Simulation summary

- MgZr3C2 (P6_3/mmc): PET-OMat-S (machine-learned potential) lowest zone-center optical phonon frequency (negative if imaginary) 26.73 cm^-1